compound	symmetry	case	theory	result	experimental value
ZnTiO₃	P1̄	+1% biaxial strain in the (001) plane	r2SCAN	lattice constant a 5.514 Å; cell parameter along the b axis 5.548 Å; lattice parameter c 5.706 Å; theoretical density 3.762 g/cm3; average nearest-neighbor distance 1.847 Å; shortest bond length from O to its first coordination sphere 1.760 Å	unstrained ZnTiO3 (R-3): density = 5.12 g/cm³ (298 K)
Ir3Pd3Ge2Si	Amm2	-	r2SCAN	electronic density of states near the Fermi level (within about 0.2 eV) 0.406 states/eV per atom	-